Simulation summary

* amorphous InGaZnO4 (cooled at 3 K/ps), O atom (neighbours Ga at 1.88 Å (which has 5 O), Zn at 1.96 Å (4 O), Zn at 2.02 Å (4 O), In at 2.23 Å (6 O)), defect-free, quenched sample 1, 1 eV broadening, energy scale calibrated to ZnO's measured peak: LAK with a full core hole on r²SCAN geometries (remark: such values missed their lab check; a learned potential made the glass) onset of the O K-edge absorption (where the cross-section reaches 0.25 Mb) 532.86 eV, centroid of the O K-edge absorption (over 528 to 548 eV) 538.50 eV, peak energy of the O K-edge absorption (1st of 2 peaks) 534.7 eV, peak energy of the O K-edge absorption (2nd of 2 peaks) 545.9 eV